Calculated properties

surface reaction SiCl3CH3_ads → CH3_ads + SiCl3_ads on NiSi2(111), Si termination | rev-vdW-DF2 (remark: this method missed its lab check) | activation energy from the adsorbed reactant: 1.82 eV | TS energy vs. gas-phase reactant: 1.41 eV
H-covered Si(100)-p(2×1) with all dimers doubly occupied (one H per dimer Si), Mo atom (in Cl2HMoO; bonded to O, H and 2 Cl, and to Si of the surface) of reacted MoO2Cl2 (split into Cl2HMoO (with H from the slab, on Si) and O (on Si)), coverage 0.85 × 10¹⁴ cm⁻² | PBEsol ΔSCF on r2SCAN+rVV10 geometries (remark: its lab check passed, but had no case like this; its calibration, in a metal, may not carry over; other products may be lower; less sure, as electrons probably drifted into a level that the hole pulls down; functionals disagree widely; less sure for a transition metal in a compound) | Mo 3d5/2 XPS binding energy referred to the vacuum level of the surface before adsorption and calibrated to a single measured peak: 234.44 eV
amorphous gallium-zinc oxide (5:1 Ga:Zn), Ga atom (neighbours O at 1.88, 1.89, 1.90 and 2.10 Å; nearest metal Ga at 2.74 Å; 1.93 Å from the defect) with the most spin in its sphere at an O vacancy (charge +1; the missing O was bonded to 3 Ga and 1 Zn; nearest metals Ga at 1.6 Å, Ga at 1.9 Å, Zn at 2.6 Å, Ga at 2.8 Å and Ga at 3.6 Å) | r²SCAN (remark: not checked against measurements; a learned potential made the glass; this method's Ga and In couplings were 30 to 70% too small in two measured radicals; the isotropic part lacks core polarization; this form is never the stable one in HSE06) | isotropic component of the ⁶⁹Ga hyperfine coupling tensor: 995 MHz | ⁶⁹Ga principal HFCC (smallest in magnitude): 940 MHz | intermediate-magnitude ⁶⁹Ga A-tensor principal component: 943 MHz | largest-magnitude ⁶⁹Ga A-tensor principal component: 1101 MHz
gaseous Ru(OH)3, name: trihydroxoruthenium | ωB97M-V//ωB97X-D3(BJ) (remark: a ground state's spin is unsure) | Ru 4d weight in the excess-electron MO of the relaxed anion: 68 % | Ru 5s weight in the excess-electron MO of the relaxed anion: 26 % | root-mean-square radius of the excess electron's orbital at the optimized anion geometry: 1.5 Å
the aqueous cleavage of the Si-O bond of Si(OSiH3)2F-OSiH3 (a cluster model of SiO2) by HF2⁻, 3 further explicit waters, etchant at 1 mol/L, associative path | ωB97M-V/C-PCM//B3LYP-D4 (remark: this method missed its lab check; the change with temperature is unreliable; B3LYP-D4 and ωB97M-V disagree, so the saddle may be misplaced) | base-10 logarithm of the per-bond Eyring rate in s⁻¹ at 80 °C and an etchant concentration of 1 mol L⁻¹: 2.7
OH/Mo5Si3(110) adlayer system with Si termination, surface cell area 1.01 nm² | rev-vdW-DF2 | WF at 1.0 per nm²: 4.74 eV | Δq_Bader per adsorbate (mean, negative for electron gain) at 1.0 nm⁻²: -0.56 e | WF at 4.0 per nm²: 4.55 eV | Δq_Bader per adsorbate (mean, negative for electron gain) at 4.0 nm⁻²: -0.68 e | WF at 6.0 per nm²: 4.58 eV | Δq_Bader per adsorbate (mean, negative for electron gain) at 6.0 nm⁻²: -0.72 e
rhombohedral Bi2Te3 (space group R-3m), Cu on Bi's site | r2SCAN+rVV10 | Bader charge of the Cu atom in charge state -2: 0.21 e
Ru(CH3NC(CH2)NCH3)(Me-amd) adsorbed on Ru(10-11), Me-amd: N,N'-dimethylacetamidinate | rev-vdW-DF2 (remark: this method missed its lab check) | formation energy referenced to solid Ru and gas-phase CH4, NH3 and H2: 5.33 eV
R3m InGaZnO4 with 25% of the Zn atoms replaced by Hf (3.1×10²¹ cm⁻³), crystal with separate Ga and Zn layers, periodically repeated neutral dopants, lattice parameters fixed at the undoped r2SCAN values | r²SCAN (remark: not checked against measurements) | average relative lattice constant change expected on relaxing the supercell: 1.563 % | c-axis strain εc for an unconstrained cell: 2.120 % | relative linear expansion perpendicular to c expected on cell optimization: 1.284 % | linear lattice dilation per unit dopant density: 5.10 Å3 | calculated lattice-strain component of ΔEg upon doping: -0.195 eV
SiH4 adsorbed on β-Si3N4(0001) with 6.0 Cl and 6.0 NH per nm², coverage 0.67 per nm², intact | CCSD(T)-corrected RPA+rSE//r2SCAN+rVV10 (remark: not checked against measurements) | adsorption energy (negative if bound): -0.15 eV
LaIrIn2 intermetallic (space group Cmcm), at the r2SCAN equilibrium geometry, lattice constants ordered a < c < b | r2SCAN + SOC | average carrier speed at the Fermi level: 5.12 ×10⁵ m/s
zinc-blende aluminum phosphide (space group F-43m), Cl incorporated on the P sublattice, +2 charge state, 1 × 10²⁰ defects per cm³, excluding phonon scattering by free carriers | PBEsol (partly with r2SCAN force constants) + T-matrix and Boltzmann transport (remark: the same calculation in r2SCAN missed its lab check on dopants that give free carriers; the defect's scattering is probably a little low) | mean phonon-defect scattering rate τ⁻¹ at a frequency of 1 THz: 0.34 ns⁻¹ | mean phonon-defect scattering rate τ⁻¹ at a frequency of 1.5 THz: 2.2 ns⁻¹ | mean phonon-defect scattering rate τ⁻¹ at a frequency of 2 THz: 12 ns⁻¹ | mean phonon-defect scattering rate τ⁻¹ at a frequency of 3 THz: 94 ns⁻¹ | mean phonon-defect scattering rate τ⁻¹ at a frequency of 4 THz: 35 ns⁻¹ | mean phonon-defect scattering rate τ⁻¹ at a frequency of 6 THz: 50 ns⁻¹